Simulation summary

| Compound | Symmetry | Method | Result |
|---|---|---|---|
| CuMn2Pd9 | #123 | DFT-r2SCAN | largest sphere-integrated spin magnetisation 4.18 μ_B |
| V2Mn2Ga | Pm | DFT-r2SCAN | largest sphere-integrated spin magnetisation 3.20 μ_B |
| Co4GaGe3Y2 | #115 | DFT-r2SCAN | largest sphere-integrated spin magnetisation 1.34 μ_B |
| Ce2ClH2I3 | #156 | r2SCAN+rVV10 | largest sphere-integrated spin magnetisation 0.94 μ_B |
| HfIn5Mn | #123 | DFT-r2SCAN | largest sphere-integrated spin magnetisation 3.51 μ_B |
| CNa3NiO7P | #11 | r2SCAN+U | largest sphere-integrated spin magnetisation 1.71 μ_B |
| Co2PdTi2 | #127 | DFT-r2SCAN | largest sphere-integrated spin magnetisation 1.06 μ_B; mean spin splitting ⟨ΔEs⟩ of the filled bands (topmost 1 eV) 0.050 eV; mean spin splitting ⟨ΔEs⟩ of the empty bands (lowest 1 eV) 0.053 eV; max. current spin polarization P_max 47 %; relative energy of the lowest-lying non-altermagnetic spin structure (lowest altermagnet taken as zero) 4.9 meV per magnetic atom |
| ScCoSb | P-62m | DFT-r2SCAN | largest sphere-integrated spin magnetisation 1.31 μ_B |
| CrNi4 | #87 | DFT-r2SCAN | largest sphere-integrated spin magnetisation 2.36 μ_B |
| CsEuInTe3 | Cmcm | r2SCAN+rVV10 | largest sphere-integrated spin magnetisation 6.86 μ_B; mean spin splitting ⟨ΔEs⟩ of the filled bands (topmost 1 eV) 0.000 eV; mean spin splitting ⟨ΔEs⟩ of the empty bands (lowest 1 eV) 0.011 eV; max. current spin polarization P_max 8 % |
| Cs3F9Ni2Sr | #164 | r2SCAN+U | largest sphere-integrated spin magnetisation 1.75 μ_B |
| åkermanite-type CuO7Si2Sr2 | - | DFT-r2SCAN | largest sphere-integrated spin magnetisation 0.69 μ_B; mean spin splitting ⟨ΔEs⟩ of the filled bands (topmost 1 eV) 0.005 eV; mean spin splitting ⟨ΔEs⟩ of the empty bands (lowest 1 eV) 0.00 eV; relative energy of the lowest-lying non-altermagnetic spin structure (lowest altermagnet taken as zero) 0.0 meV per magnetic atom |
| Ga6Mn | #11 | DFT-r2SCAN | largest sphere-integrated spin magnetisation 2.87 μ_B |
| As2FeMnSr | #119 | DFT-r2SCAN | largest sphere-integrated spin magnetisation 3.59 μ_B |
| Al2FeRu | #123 | DFT-r2SCAN | largest sphere-integrated spin magnetisation 2.20 μ_B |
| K2NpMoO6 | I4/mmm | r2SCAN+U | largest sphere-integrated spin magnetisation 1.01 μ_B |